Calculated properties

Sr2La2Cr4O11 (Cmmm); r²SCAN; largest spin moment on one atom: 2.770 μB